Compound & Symmetry & Case & Theory & Remark & Result \\
\hline
Fe$_2$Pt$_2$Ni$_3$ & I4/mmm & - & r2SCAN meta-GGA & - & density of states within about 0.4 eV of the Fermi energy 0.956 states/eV per atom; degree of spin polarisation around E$_F$ -63.49 %; maximum local spin moment 3.132 Bohr magnetons \\
NiZn13 & C2/m & - & BEEF-vdW & - & density of states within about 0.4 eV of the Fermi energy 0.233 states/eV per atom \\
Mg2CdTeO6 & R3 & neutral Mg vacancy (site 2 of 2), 40-atom cell & TM & - & theoretical largest gap near E$_F$ 2.255 eV; theoretical highest occupied to lowest unoccupied eigenvalue gap 0.000 eV \\
Y$_5$Sn$_3$ & P6$_3$/mcm & As-for-Sn substitution (As$_{\mathrm{Sn}}$), site fraction 1/12 & r2SCAN+SOC & - & density of states within about 0.4 eV of the Fermi energy 0.598 states/eV per atom \\
Ni$_3$Cu$_4$ & I4/mmm & neutral vacancy on the Ni sublattice (V$_{\mathrm{Ni}}$) (next to 4 Cu and 8 Ni), 35-atom host supercell, Cu-rich regime & r2SCAN+rVV10 & doubtful: it includes the strain energy of another functional's geometry & formation enthalpy 1.7 eV \\
Mn$_2$CoAl & F$\bar{4}$3m & - & PBEsol+DMFT & - & maximum long-time d-shell magnetic moment in the paramagnetic phase 3.176 Bohr magnetons; maximum instantaneous local moment of a d shell 3.427 Bohr magnetons \\
NiTi(001) surface & P2$_1$/m & 18.6 Å thick layer & EAM (force field) & doubtful & surface formation energy 1.7 J m⁻² \\
TaMo3C2N2 & P-6m2 & - & vdW-DF-cx & - & density of states within about 0.2 eV of the Fermi energy 0.253 states/eV per atom \\
WPd$_4$Au(110) surface & Pmmm & 9.1 Å thick layer & EAM (force field) & - & surface formation energy 1.5 J m⁻² \\
Y$_6$SiTe$_3$S$_2$ & C2/m & neutral Si on the Te site (Si$_{\mathrm{Te}}$) (site 2 of 2), 36-atom supercell, elemental reference states & r2SCAN+SOC & doubtful: it includes the strain energy of another functional's geometry & formation enthalpy 1.5 eV \\
wurtz-stannite Ag$_2$CdSnS$_4$ & - & - & PET-OMAD-S (machine-learned potential) & - & mean atomic volume 24 Å³/atom \\
Pt$_2$Ni$_3$B$_2$ & C2/m & - & DFT (PBEsol) & - & density of states within about 0.4 eV of the Fermi energy 0.609 states/eV per atom \\
PdAu5Cu8 & Cmmm & - & SevenNet-0 (machine-learned potential) & - & K$_0$ 136 GPa \\
MgPt$_2$Ga & P4/mmm & neutral Mg on the Pt site (Mg$_{\mathrm{Pt}}$), periodic cell with 32 atoms & r2SCAN+SOC & - & density of states within about 0.4 eV of the Fermi energy 0.276 states/eV per atom \\
ZrAuGa & P$\bar{6}$m2 & - & HSE06 hybrid DFT & - & theoretical bandgap 0.0 eV \\
Pd$_2$BiO$_4$ & P$\bar{1}$ & Pb-for-Pd substitution (Pb$_{\mathrm{Pd}}$) (site 3 of 4), site fraction 1/8 & r2SCAN meta-GGA & - & lattice parameter along the a axis 5.685 Å; b lattice parameter 6.264 Å; cell parameter along the c axis 6.672 Å; average bond length at the dopant site (4 nearest neighbors) 2.415 Å; volumetric strain based on volume per atom 4.616 % \\